First-principles data

r2SCAN meta-GGA run on (100) ScAl2Si surface in I-4m2, d_slab = 9.7 Å finished: surface energy γ = 1.31 J/m²
HSE06 hybrid DFT run on MgSc2InN in P4/mmm, point defect Mg_Sc⁰, 30-atom simulation cell, with respect to the elemental phases (remark: doubtful: it includes the strain energy of another functional's geometry) finished: energy of formation = 1.63 eV
r2SCAN meta-GGA run on (11-20) ScMoC2 surface in P6_3/mmc, d_slab = 7.8 Å finished: DOS near EF (about ±0.2 eV) = 0.558 states/eV per atom
r2SCAN+SOC run on (100) LaY2In surface in I-4m2, d_slab = 4.8 Å (remark: doubtful: it includes the strain energy of another functional's geometry) finished: surface energy γ = 0.79 J/m²
r2SCAN meta-GGA run on GaBAl3N5 in Cm finished: mean nearest-neighbour (NN) distance of gallium for a coordination number of 4 = 1.931 Å, mean nearest-neighbour (NN) distance of boron for a coordination number of 4 = 1.680 Å
HSE06 hybrid DFT run on La3In2Ga2 in C2/m, (001) surface, 7.8 Å film (remark: doubtful: it includes the strain energy of another functional's geometry) finished: surface energy γ = 0.86 J/m²
HSE06 hybrid DFT run on Nb5Si4 in P63/mcm, neutral Si vacancy (8-fold site), 36-atom cell, Nb-rich (remark: doubtful: it includes the strain energy of another functional's geometry) finished: energy of formation = -1.56 eV
PET-MAD-S 1.6 (machine-learned potential) run on HfRh2Al5 in I4/mmm finished: cell volume per atom = 15.3 Å^3/atom
r2SCAN meta-GGA run on KB2TaO6 in Pmn2_1, point defect P_O (site 2 of 4), 1 in every 24 substituted finished: net μ_spin per cell = 1 Bohr magnetons, maximum spin magnetic moment on a single atom = 0.510 Bohr magnetons
HSE06@PBE run on ordered GaSe0.5S0.5 in P-3m1, 2D slab, 2 layers thick finished: theoretical band-gap energy = 2.62 eV
r2SCAN meta-GGA run on Hf3S5Te in P31m, 2D slab, 1-layer slab finished: conduction band minimum below the vacuum level = 4.91 eV
r2SCAN meta-GGA run on TiVMo2O6 in R3 (remark: doubtful: the cells may differ in a second way, such as a distortion that only some of them made, so their differences needn't come from the stated change) finished: DOS near EF (about ±0.4 eV) = 0.272 states/eV per atom, spin polarisation in the vicinity of the Fermi level = -53.69 %
r2SCAN meta-GGA run on CuFeI4 in C2, neutral Cu vacancy, 36-atom cell (remark: doubtful) finished: net μ_spin per cell = 0.000 Bohr magnetons, maximum spin magnetic moment on a single atom = 3.550 Bohr magnetons
DFT (PBEsol) run on Ca3CuIn3Si2 in P-62m, (10-10) surface, 6.2 Å film finished: theoretical band-gap energy = 0.00 eV
HSE06 hybrid DFT run on Ti4In in Immm, (010) surface, 3.9 Å film finished: work function φ = 3.48 eV
OFR2 run on CsK2HSe2O8 in Cm finished: ΔEf = -1.27 eV atom⁻¹